First-principles data

Formula; Symmetry; Method; Bulk elastic modulus [GPa]
Al4Ru5Ti; P4/mmm; r²SCAN; 223
MnMgTe4; P2_1/c; r2SCAN+rVV10; 45
AlGaBa3Si2; Imm2; r²SCAN; 38
Mn2CaSr3O8; P4mm; r2SCAN+U; 142
DyCo3B2; P6/mmm; r²SCAN; 210
Zn8Ir4Ca; I4/mmm; r²SCAN; 134
ScAgS2; C2/m; r²SCAN; 62
ordered RuTe1.5Se0.5; Pm; r2SCAN+rVV10; 51
InIr2Sr2; C2/c; r²SCAN; 71
SnAu4Cu4; I4/m; r²SCAN; 121
GaZr5; Cmmm; r²SCAN; 99
SmGaSb2; C2221; r2SCAN+rVV10; 69